Simulation summary

| crystal | symmetry | method | remark | result |
|---|---|---|---|---|
| Co₃Ag₇ | C2/m, #12 | PBEsol+DMFT | - | maximum dynamically screened moment of a d shell in the paramagnetic state 1.812 μB; largest equal-time local magnetic moment of any d shell 1.919 μB |
| C₃₀H₁₂O₄ | P1̄, #2 | rVV10 | doubtful | electron effective mass 3.04 m0 |